DFT results

Compound; Symmetry; Functional; Formation energy per atom [eV/atom]
CsCaPuBr6; P-31c, #163; r2SCAN+rVV10; -2.07
Sc2HfCo5B2; P4/mbm, #127; r²SCAN; -0.45
CaLa2P; R-3m, #166; r2SCAN+rVV10; -0.85
ScAl7; Fm-3m; r²SCAN; -0.18
Sr2Cu4SbAs3; P-4m2, #115; r²SCAN; -0.57
LiTlPaCl6; P-31c, #163; r2SCAN+rVV10; -2.01
Sc3Cu8; C2/m, #12; r²SCAN; -0.16
Ti2CrSi2; P4/mbm, #127; r²SCAN; -0.61
Ca2MnV2O8·2H2O; P-1, #2; r2SCAN+U; -2.27
Sr2Au6Zn3; R-3c, #167; r²SCAN; -0.59
HfZrTiNi3PdAs4; Pm, #6; r²SCAN; -0.80
YSc5; R32, #155; r²SCAN; 0.03
SrCaAuSi3; Fmmm, #69; r²SCAN; -0.68
Ir2PdGa3; P4/mmm, #123; r²SCAN; -0.49
Ca2RuCu3Ge4; P-4m2, #115; r²SCAN; -0.39
Zr2ON2; P1, #1; r²SCAN; -2.40
NdBe13; Fm-3c, #226; r²SCAN; -0.17
YPS; Pnma, #62; r²SCAN; -1.73
HfTa2Ru3; Cmmm, #65; r²SCAN; -0.50
Ca2Mg5Au3; Cmc21, #36; r²SCAN; -0.55
Sr2YPdO6; P21/c; r²SCAN; -2.37
Sc5Sb4Se; Immm, #71; r²SCAN; -1.26
SrLaTe2; R-3m, #166; r2SCAN+rVV10; -1.90
Sc6RhO12; R-3; r²SCAN; -3.13